Computed values

Within r²SCAN with HSE06 band edges, the crystalline WYN2–Al2O3 interface, with 7 O/nm² at the interface (remark: a learned potential made the glass; doubtful) is found to have a Φ_Bp of 4.171 eV.
the CrTi–Al2O3 interface was studied in r²SCAN with HSE06 band edges (remark: a learned potential made the glass; doubtful), where its Φ_Bp equals 4.671 eV.